Simulation summary

Formula & Symmetry & Case & Theory & Result \\
\hline
ZnCr4TeS7 & R3m & - & DFT-r2SCAN & maximum local magnetic moment 2.65 μB; spontaneous magnetization 0.47 T; magnitude of the spin polarization at the Fermi level 68 %; min(E$_{non}$-FM) − E$_{FM}$ 38 meV per magnetic atom \\
orthorhombic GaSbTe & Pnma & (100) surface & DFT-r2SCAN & γ$_{surf}$ 0.37 J/m2 \\